formula; symmetry; case; functional; remark; surface energy [J/m²]
CsTaSBr4; C2; (100) surface, 5.6 Å film; SCAN+rVV10; doubtful: it includes the strain energy of another functional's geometry; 0.1
corundum-type Ga2O3; -; (11-20) facet, 10.0 Å film; GGA-PBEsol; -; 1.5
tetragonal Zr4TaN4; I4/m; (001) facet, 4.6 Å film; rev-vdW-DF2; doubtful: it includes the strain energy of another functional's geometry; 1.9
monoclinic AgSbS2; P2/c; (001) facet, 16.2 Å film; GGA-PBEsol; -; 0.3
tetragonal Sc4HfNi5; P4/mmm; (110) facet, 8.8 Å film; HSE; doubtful: it includes the strain energy of another functional's geometry; 1.3
trigonal RhCoCu2Al6; P3m1; (11-20) facet, 4.1 Å film; HSE03; doubtful: it includes the strain energy of another functional's geometry; 1.5
monoclinic ZrTi4Ir; C2/m; (100) facet, 8.1 Å film; GGA-PBEsol; -; 2.4
monoclinic LiMgCl2Br; P2_1/m; (010) facet, 11.3 Å film; PET-OMat-S+D3(BJ) (machine-learned potential); -; 0.4
orthorhombic Y6PdCu5; Cmmm; (010) facet, 7.3 Å film; PET-OMAD-S (machine-learned potential); -; 1.1
tetragonal ReGaSi; P4/nmm; (110) facet, 9.0 Å film; r²SCAN; -; 2.1
hexagonal TaAgS2; P6_3/mmc; (10-10) facet, 5.7 Å film; r²SCAN+D3(BJ)-ATM; doubtful: it includes the strain energy of another functional's geometry; 1.2
monoclinic BaScAuTe3; P2_1/m; (001) facet, 9.6 Å film; r²SCAN; -; 0.3
tetragonal CaLaZn; I4mm; (100) facet, 3.6 Å film; HSE; doubtful: it includes the strain energy of another functional's geometry; 0.8
orthorhombic HfTiSi; Pnma; (010) facet, 9.1 Å film; r²SCAN+SOC; doubtful: it includes the strain energy of another functional's geometry; 2.3
tetragonal Co2PdSi2; P4/mbm; (100) facet, 9.9 Å film; r²SCAN+rVV10; doubtful: the cells may be in different spin or electronic states, so their differences needn't come from the stated change; 2.7
alpha-Po; -; (311) facet, 11.9 Å film; HSE12s; doubtful: it includes the strain energy of another functional's geometry; 0.2
D022-TiNi3; -; (100) facet, 3.5 Å film; MEAM (force field); -; 2.3
Pb3S2Se; Immm; (100) surface, 8.4 Å film; DFT-LDA; doubtful: it includes the strain energy of another functional's geometry; 0.5
orthorhombic MoAl2; Cmcm; (001) facet, 5.5 Å film; GGA-PBEsol; -; 2.4
tetragonal ScCo4Sn2Ge4; I-42m; (001) facet, 4.1 Å film; r²SCAN; -; 1.5
orthorhombic Cu2SnTe3; Imm2; (010) facet, 6.4 Å film; MS-B86bl; doubtful: it includes the strain energy of another functional's geometry; 0.2
trigonal UBi2O6; P-3m1; (11-20) facet, 7.8 Å film; HSE; -; 0.4
tetragonal CaIrGa3; I4mm; (100) facet, 4.2 Å film; optB88-vdW; doubtful: it includes the strain energy of another functional's geometry; 1.0
SiS2; Pna21; (110) surface, 13.9 Å film; PET-OMAD-S (machine-learned potential); -; 0.6